First-principles data

Task: estimate the ωB97M-V without VV10//ωB97X-D3(BJ) result for gaseous ScMe2 (name: dimethylscandium).
Answer: permanent dipole moment 2.38 D

Task: estimate the rev-vdW-DF2//r2SCAN+rVV10 result for the etch step *HfF5 + *O + HF(g) + H2O(g) → *HfF5-F + *O-H + H2O(g) (HF splitting its H-F bond over HfF5 and O, with H2O as the proton's relay) on fluorinated monoclinic HfO2(-111) surface at a F coverage of 18.3 nm⁻² (1.31 nm² cell) (remark: not checked against measurements; a barrierless path may exist; a higher saddle may lie on the way; other bonds change too; the product isn't quite the equation's; the saddle covers only a later part of the step; the saddle covers only part of the step; the saddle may be that of another motion; the surface is metastable, as it has a lower form).
Answer: reverse barrier from the adsorbed products -0.04 eV

Q: What does transition-state theory on optB88-vdW//r2SCAN+rVV10 give for the reaction C4H12NOSi* + H2O → C4H13NOSi + OH* at a full inhibitor layer of bis(dimethylamino)dimethylsilane (bound by SiMe2(NMe2)2 + H* → SiC4H12N* + C2H7N; 2.3 per nm²) on hydroxylated monoclinic ZrO2(-111), with 4.5 bridging OH per nm² (1.33 nm² cell, gas at 10 Pa) (remark: r2SCAN+rVV10 missed its lab check on layers' densities and losses)?
A: The Arrhenius activation energy for desorption of the gaseous product at 250 °C is 1.43 eV and the log10(k_des/s⁻¹) of the gaseous product at 250 °C is 4.2.

Task: estimate the transition-state theory on rev-vdW-DF2//r2SCAN+rVV10 result for butyl(dimethylamino)dimethylsilane adsorbed on methylated a-SiO2 (SiOCH model) with 2.8 Si-CH3 and 1.4 OH per nm² (1.45 nm² cell) (remark: not checked against measurements; one patch of a glass that a learned potential made; the slab may have a lower form).
Answer: molecular desorption activation energy from the local Arrhenius slope at 250 °C 0.92 eV, decadic logarithm of the molecular desorption rate constant in s⁻¹ at 150 °C 8.1, decadic logarithm of the molecular desorption rate constant in s⁻¹ at 250 °C 10.3, decadic logarithm of the molecular desorption rate constant in s⁻¹ at 350 °C 11.7 and decadic logarithm of the molecular desorption rate constant in s⁻¹ at 450 °C 12.7

Q: What does LAK on r2SCAN geometries give for an O atom (bonded to 2 In and 2 Zn; 3.93 Å from the defect) at interstitial H (charge -1; as a hydroxyl; nearest metals In at 2.6 Å, Zn at 2.6 Å, Ga at 3.0 Å, Ga at 3.0 Å and Ga at 3.1 Å) in amorphous InGaZnO4 with a low mass density of 5.24 g cm⁻³ (remark: such values missed their lab check; a learned potential made the glass; metals trap two of the electrons, and in HSE06 such forms are almost never as stable as charge +1)?
A: The nuclear quadrupole coupling constant C_Q of ¹⁷O is -1.47 MHz.

In experiments on Si (Fd-3m), the defect level above the valence band is 0.27 eV (for C, interstitial, donor, (+/0)) and the defect level below the conduction band is 0.9 eV (for C, donor (+/0), interstitial).
Task: estimate the HSE06 hybrid DFT result for a carbon interstitial defect in elemental silicon-I (remark: a lower state may be missing; this method missed its lab check).
Answer: ε(+/0) − Ev 0.36 eV and Ec − ε(+/0) 0.78 eV

Task: estimate the HSE06-D3(BJ)//r2SCAN+rVV10 result for the ligand transfer Cl* + HI → I* + HCl, which hands I to a top Ni atom (originally bonded to 5 Cl) on (10-14) NiCl2 surface (1.44 nm² cell) (remark: r2SCAN+rVV10 missed its lab check on barriers; the saddle may be that of another motion).
Answer: intrinsic barrier from the adsorbed state 1.03 eV, energy of the transition state relative to the isolated reactants 0.60 eV and reverse barrier from the adsorbed products 1.07 eV

Task: estimate the r2SCAN+rVV10 on rescaled PBEsol geometries result for the step along [010] on the (100) surface of aluminium in Fm-3m (unreconstructed, one layer high, from the vicinal (301) surface with terraces 6.0 Å wide) (remark: this method missed its lab check).
Answer: E_step per period along the step 250 meV and step line energy 62.8 meV/Å

Task: estimate the harmonic transition-state theory on RPBE//rev-vdW-DF2 result for Ni(CH2CHCH2)* dissociation to Ni(CH2CHCH)* and H* on the Al/Ni-terminated NiAl(110) surface at a preadsorbed Al coverage of 12.8 nm⁻² (0.94 nm² cell) (remark: the barrier may be too high, as the path starts above the reactants' lowest state; the surface itself rearranges; the barrier may be too low, as DFT didn't follow the whole path).
Answer: log10 of the forward rate constant in s⁻¹ at 200 °C -10.6, log10 of the forward rate constant in s⁻¹ at 300 °C -6.7, log10 of the forward rate constant in s⁻¹ at 400 °C -3.9 and log10 of the reverse rate constant in s⁻¹ at 300 °C, per site at unit coverages 3.5

Q: What does r2SCAN+rVV10 give for CH4 adsorbed on bare Ru(0001) (coverage 0.99 per nm², intact) (remark: this method missed its lab check)?
A: The adsorption energy (negative if bound) is -0.19 eV.

Q: What does r2SCAN meta-GGA give for molybdenum substituting for germanium in rutile germanium oxide (in its lowest form at each charge) (remark: not checked against measurements)?
A: The relaxation volume in charge state +1 with the Fermi level at the valence band maximum is 5.5 Å3 and the trace of the relaxation volume tensor for q = +1, EF at the CBM is 13.8 Å3.

Task: estimate the B2GP-PLYP-D3(BJ)//ωB97X-D3(BJ) result for the electron-impact fragmentation of GeFBr gas into the cation GeF⁺ and the atomic anion Br⁻ (remark: not checked against measurements).
Answer: thermodynamic energy threshold E_thr at 0 K 7.84 eV

Q: What does DFT-LDA give for Ga-doped monoclinic Hf0.5Zr0.5O2 (P21/c) with Ga on 6.25% of cation sites and charge-compensating vacancies on 1.56% of O sites (clamped to the polar phase's (111) plane at +2% biaxial strain, in its own lowest orientation, one quasi-random Hf15Zr15Ga2O63 cell) (remark: not checked against measurements)?
A: The calculated band gap Eg (counting any defect levels) is 3.67 eV.

Q: What does r2SCAN+rVV10 give for the band of the O-H stretch of hydrogen-bonded OH bonded to two Al and Hf (the higher in wavenumber of 2 such; one mode per cell) at the reacting site after the step O-HfCl3* + H2O → O-HfCl2(OH)* + HCl (earlier: HfCl4 binds at O-H and loses Cl as HCl) on hydroxylated α-Al2O3(0001) surface with 15.3 bridging OH groups per nm² (1.4 nm² cell) (remark: such values missed their lab check in r2SCAN+rVV10; the product may have lower forms)?
A: The harmonic vibrational wavenumber ν̃ is 3430 cm-1 and the harmonic wavenumber with deuterium substituted for hydrogen is 2497 cm-1.

Q: What does HSE06 ΔSCF on r2SCAN+rVV10 geometries give for a Ta atom (bonded to 5 Cl, and to N of the surface) of intact adsorbed TaCl5 on a-Si3N4 surface at coverages of 4.3 nm⁻² for NH2 and 4.3 nm⁻² for NH (coverage 0.86 per nm²) (remark: not checked against measurements; one small patch, and a learned potential made the glass; the surface is metastable, as it has a lower form; a bond of the surface opens; less sure, as electrons probably drifted into a level that the hole pulls down; less sure for a transition metal in a compound)?
A: The Ta 4f7/2 BE shift from Ta with 5 bonded Cl neighbors in TaCl5 vapor is -3.38 eV.

Task: estimate the scalar-relativistic LDA result for an isolated pair of neutral S and Zr atoms (lowest electronic state found, spin-unrestricted) (remark: unlike r2SCAN's).
Answer: number of excess majority-spin electrons at a distance of 1.1 Å 2, number of excess majority-spin electrons at a distance of 1.2 Å 2, number of excess majority-spin electrons at a distance of 1.3 Å 2, number of excess majority-spin electrons at a distance of 1.4 Å 0.00, number of excess majority-spin electrons at a distance of 1.5 Å 0.00 and number of excess majority-spin electrons at a distance of 1.6 Å 0.00

Task: estimate the r2SCAN meta-GGA result for a Ga atom (neighbours O at 1.83, 1.83, 1.84 and 1.88 Å; nearest metal Zn at 2.84 Å; 1.45 Å from the defect) at an O vacancy (charge +1; the missing O was bonded to 3 Ga; nearest metals Ga at 1.5 Å, Ga at 2.2 Å, Ga at 2.6 Å, Zn at 3.3 Å and Ga at 3.3 Å) in amorphous Ga-Zn mixed oxide with a molar Ga-to-Zn ratio of 2:1 (remark: a learned potential made the glass; this form is never the stable one in HSE06).
Answer: s-projected atomic spin population (PAW sphere) 0.003 electrons, atomic p spin population (PAW sphere) 0.005 electrons and spin-up minus spin-down d occupation in the atom's PAW sphere 0.002 electrons

Q: What does HSE06 hybrid DFT give for a-InGaZnO (In:Ga:Zn = 2:1:3) with one O atom replaced by N (at an O site originally bonded to In at 2.19 Å, In at 2.22 Å, In at 2.23 Å, In at 2.25 Å, Fermi level at the conduction band minimum, against ½N2 and ½O2) (remark: a learned potential made the glass; not checked against measurements, and a related check on crystals missed; a single hole may be bound too weakly; one site in one model; includes a lasting rearrangement of the glass)?
A: The formation energy of the defect in the 0 charge state is 4.79 eV.

Task: estimate the HSE06 hybrid DFT result for interstitial H near the interfaces of the HfO2/SiO2 stack on Si(110) (2.7 Å into the amorphous SiO2 from interface 3, the second interface of SiO2 with HfO2, bonded to 1 O at charge +1, bonded to 2 Hf at charge -1) (remark: one site in one model; one charge is only metastable; its depth differs with its charge; this method missed its lab check; includes rebonding).
Answer: ΔQ = (Σ mi ΔR_i²)^½ between charge states +1 and 0 8.5 amu^½ Å

Q: What does r2SCAN+rVV10 give for the reaction [C2H5O]* + HfCl4 → Cl* + [C2H5O]HfCl3 at a full inhibitor layer of ethanol (bound by EtOH + OH* → C2H5O* + H2O; 5.6 per nm²) on Cu2O(100) with a bridging OH density of 5.6 nm⁻², as a model of the native oxide on Cu (1.43 nm² cell) (remark: an unconfirmed saddle)?
A: The net Bader charge of the reacting Cu atom at the TS is 0.60 e, the net Bader charge of the reacting O atom at the TS is -1.14 e, the net Bader charge of the reacting Hf atom at the TS is 2.38 e and the net Bader charge of the reacting Cl atom at the TS is -0.62 e.

Task: estimate the DD-RSH-CAM result for strontium substituting for aluminum in cubic aluminium arsenide (remark: not converged with the cell's size; this method missed its lab check).
Answer: ε(+/0) − Ev 0.54 eV and Ec − ε(+/0) 1.70 eV

Task: estimate the DFT-LDA result for o-Hf0.75Zr0.25O2 (Pca2₁, polar) with 1.56% of O sites vacant and uncompensated (stress-free, one quasi-random Hf24Zr8O63 cell) (remark: not checked against measurements).
Answer: a-axis length 5.190 angstrom, b-axis length 4.987 angstrom and unit-cell parameter c 4.996 angstrom

Q: What does RPBE//rev-vdW-DF2 give for the decomposition of surface-bound NH3 to surface-bound NH2 and H on Mo(110) with 12.5 coadsorbed CO per nm² (1.12 nm² cell) (remark: the reactant is unbound in this method, so this means little)?
A: The activation energy from the adsorbed reactant is 1.27 eV.

Q: What does harmonic transition-state theory on RPBE//rev-vdW-DF2 give for the reaction AlH3(N(CH3)3)* → AlH3* + N(CH3)3* on Ir(111) precovered with 11.6 Al per nm² (1.03 nm² cell) (remark: the surface itself rearranges; an adsorbed state may be short-lived; the barrier may be too high, as the path starts above the reactants' lowest state; the saddle has no imaginary mode on a rigid slab; the search may have missed a lower arrangement of the layer; may be too fast, as any rise to the separated fragments isn't counted)?
A: The log10 of the forward rate constant in s⁻¹ at 200 °C is 8.0, the log10 of the forward rate constant in s⁻¹ at 300 °C is 8.8 and the log10 of the forward rate constant in s⁻¹ at 400 °C is 9.4.

Q: What does optB88-vdW//rev-vdW-DF2 give for dissociation of adsorbed AlH2F into AlHF* and H* on Al-terminated RuAl(100) (remark: this method puts whole depositions too far uphill)?
A: The reaction energy relative to isolated adsorbed species, without coadsorbate interactions is 0.49 eV.